Cr2 Ni1 Se6 Ti1 [No. 146]
functional: PBEsol
E_form: -0.6 eV atom⁻¹

Cs1 O8 S2 V1 [No. 12]
functional: r2SCAN
E_form: -2.0 eV atom⁻¹

Pd12 Ta1 Ti1 V2 [No. 139]
functional: PBEsol
E_form: -0.4 eV atom⁻¹

Ga2 O1 Sr6 [No. 225]
functional: r2SCAN
E_form: -0.8 eV atom⁻¹

PtGe3S4 [Pmmm]
functional: MACE-MPA-0 (machine-learned potential)
E_form: -0.1 eV atom⁻¹

K1 La1 Nb2 O6 [No. 121]
functional: r2SCAN
E_form: -3.0 eV atom⁻¹

In1 Pd9 Sn2 [No. 123]
functional: PBEsol
E_form: -0.5 eV atom⁻¹

Ag1 C1 Sc2 Sn1 [No. 123]
functional: HSE06
remark: doubtful: it includes the strain energy of another functional's geometry
E_form: -0.4 eV atom⁻¹

Pd1 Sn1 Ta6 [No. 143]
functional: HSE06
E_form: -0.1 eV atom⁻¹

S3 Sb4 [No. 166]
functional: vdW-DF-cx
remark: doubtful: it includes the strain energy of another functional's geometry
E_form: -0.2 eV atom⁻¹

Au1 Mg3 Si2 Y3 [No. 189]
functional: r²SCAN-L
E_form: -0.7 eV atom⁻¹

Ag3Sn [P63/mmc]
functional: optB88-vdW
E_form: 0.0 eV atom⁻¹
measured: Ag3Sn (ε, Pmmn): formation enthalpy = -16.7 kJ/mol, or -0.0433 eV/atom (298 K, nominal composition Ag0.744Sn0.256, tin solution calorimetry)

CdSbS2Cl [C2/m]
functional: LDA
remark: doubtful: it includes the strain energy of another functional's geometry
E_form: -0.7 eV atom⁻¹

Be1 Mg3 N2 O1 [No. 123]
functional: PBEsol
E_form: -1.4 eV atom⁻¹

C12H8AgN5Se3 [No. 5]
functional: HSE06+D3(BJ)
remark: doubtful: it includes the strain energy of another functional's geometry
E_form: 0.2 eV atom⁻¹

SiGe8C7 [P3m1]
functional: r²SCAN+rVV10
E_form: 0.6 eV atom⁻¹

HfPdCoGa [F-43m]
functional: HSE06
E_form: -0.8 eV atom⁻¹

CdMnSi [P4/nmm]
functional: SevenNet-0 (machine-learned potential)
remark: not the ground state; doubtful: it relaxed to a cell whose proportions differ from the given one's by over 8%
E_form: 0.0 eV atom⁻¹

Cu2 K1 Na1 S2 [No. 51], ordered Cm structure with 57% unlike-atom pairs
functional: r2SCAN
E_form: -0.8 eV atom⁻¹

Cu1 V1 [No. 123]
functional: r2SCAN
E_form: 0.1 eV atom⁻¹

Ga4TeSe3 [Cm]
functional: SCAN+rVV10
remark: doubtful: it includes the strain energy of another functional's geometry
E_form: -0.5 eV atom⁻¹

Cu4 Ir1 Ta1 [No. 216]
functional: PBEsol
E_form: -0.1 eV atom⁻¹

Mo1 Se4 Te2 W2 [No. 156]
functional: rVV10
E_form: -0.3 eV atom⁻¹

C14H18Ag2Cl4N2 [No. 12]
functional: rVV10
E_form: -0.2 eV atom⁻¹